Computed values

Q: What does vdW-DF give for the Zr$_{3}$RuO (110) surface (Cmcm, orthorhombic) (12.6 Å thick film) (remark: doubtful: it includes the strain energy of another functional's geometry)?
A: The surface energy per unit area is 1.83 J/m².

Task: estimate the r2SCAN meta-GGA result for the CuIrS$_{2}$ (100) surface (P2$_{1}$/m, monoclinic) (11.8 Å thick film) (remark: doubtful: it includes the strain energy of another functional's geometry).
Answer: surface energy per unit area 0.69 J/m²

Q: What does DFT (PBEsol) give for the (101) surface of W5Ir4Ni (P4/mmm) (10.8 Å film)?
A: The surface energy per unit area is 3.58 J/m².

Q: What does BEEF-vdW give for the CaSe$_{2}$O$_{5}$ (001) surface (C2/c, monoclinic) (13.4 Å thick film) (remark: doubtful: it includes the strain energy of another functional's geometry)?
A: The surface energy per unit area is 0.26 J/m².